According to r²SCAN, Hf3TiO8 (P2) has a net moment of 0.0 μB per atom.
At the phonons alone in r²SCAN, at 300 K level, B₂TiV (Amm2, orthorhombic) shows a mean free path of electrons at 300 K in r2SCAN of 7.8 nm.
At the r²SCAN level, NaMoO2(AsO4) (Pca21) shows a density of 3.85 g/cm³, an energy above competing phases of -13 meV/atom and a cohesive energy of 4.80 eV/atom.
According to r²SCAN+rVV10, averaged at 300 K, PtRhSBr5 (P-1) has a mean hole mass of 2.59 mₑ.